compound  space group  functional  result
C10H11ClO2  P-1  r²SCAN+rVV10  average Bader volume per C atom 9.3 Å³; average Bader volume per H atom 6.0 Å³; average Bader volume per O atom 15.2 Å³; average Bader volume per Cl atom 30.6 Å³
CaBiO₃  P2₁/c, monoclinic  DFT (r2SCAN)  average Bader volume per Ca atom 12.2 Å³; average Bader volume per Bi atom 15.0 Å³; average Bader volume per O atom 14.9 Å³
alpha-beryllium nitride  -  DFT (r2SCAN)  average Bader volume per Be atom 1.4 Å³; average Bader volume per N atom 14.5 Å³
C₁₀H₁₀BrClN₂OS  P1̄, triclinic  r²SCAN+rVV10  average Bader volume per Cl atom 31.8 Å³
SrZn₄Sn₃  P4/mmm, tetragonal  DFT (r2SCAN)  average Bader volume per Sr atom 21.4 Å³; average Bader volume per Zn atom 19.1 Å³; average Bader volume per Sn atom 29.9 Å³
Sc₂IrAl₈  P4/mmm, tetragonal  DFT (r2SCAN)  average Bader volume per Sc atom 11.6 Å³; average Bader volume per Ir atom 40.4 Å³; average Bader volume per Al atom 15.5 Å³
HfSnO₄  I4₁md, tetragonal  DFT (r2SCAN)  average Bader volume per Hf atom 10.0 Å³; average Bader volume per Sn atom 9.9 Å³; average Bader volume per O atom 13.6 Å³
Sr₃In₉Sn₂  Immm, orthorhombic  DFT (r2SCAN)  average Bader volume per Sr atom 21.8 Å³; average Bader volume per In atom 30.5 Å³; average Bader volume per Sn atom 32.5 Å³
Sr₂Cu₃AlGe₄  P4̄m2, tetragonal  DFT (r2SCAN)  average Bader volume per Sr atom 17.9 Å³; average Bader volume per Cu atom 16.2 Å³; average Bader volume per Al atom 9.4 Å³; average Bader volume per Ge atom 23.7 Å³
Rh₅Ga₄Sn  P4/mmm, tetragonal  DFT (r2SCAN)  average Bader volume per Rh atom 16.5 Å³; average Bader volume per Ga atom 10.9 Å³; average Bader volume per Sn atom 16.1 Å³
VMnPd₂  P4/mmm, tetragonal  DFT (r2SCAN)  average Bader volume per V atom 10.9 Å³; average Bader volume per Mn atom 11.7 Å³; average Bader volume per Pd atom 17.8 Å³
ScCoBN  P4/nmm  DFT (r2SCAN)  average Bader volume per Sc atom 9.1 Å³; average Bader volume per Co atom 11.0 Å³; average Bader volume per B atom 6.2 Å³; average Bader volume per N atom 13.4 Å³